Calculated properties

Crystal, Symmetry, System, Functional, Remark, Result
Hf2TiS4Se2, "Cm, no. 8", -, N12, doubtful: it includes the strain energy of another functional's geometry, heat of formation -1.30 eV/atom
ScGaAl2N4, P3m1, -1.5% uniaxial strain along [0001], mBEEF, -, average volume per atom 11.5 Å³/atom
Ni3Ag2AuIn6, R-3, -, BEEF-vdW, -, average volume per atom 21.3 Å³/atom
alpha-MoB, -, (100)-plane biaxial strain: -0.8%, HSE06, -, density of states within about 0.2 eV of the Fermi energy 0.253 states/eV per atom; strain energy E_s 2.883 meV per atom; mean in-plane stress σ_∥ (positive = tensile) -5.514 GPa